First-principles data

* 3C-SiC (F-43m, #216), copper replacing silicon (CuSi), total spin moment of 2 μB in the -1 charge state and 1 μB in the -2 charge state: HISS (remark: the spin is unsure; such values missed their lab check) vertical emission energy if radiative (electron capture at charge -1) 0.27 eV, vertical photoionization energy (electron release from charge -2) 0.88 eV, vertical emission energy if radiative (hole capture at charge -2) 1.88 eV, vertical photoionization energy (hole release from charge -1) 2.48 eV